According to DFT (r2SCAN), orthorhombic Mg(ClO4)(O2) (F222) (remark: the magnetic order is undecided) has a total magnetic moment per atom of 0.12 Bohr magnetons per atom.